First-principles data

rev-vdW-DF2 gives HfSSe (P3m1) an atomic volume of 23.6 Å3/atom.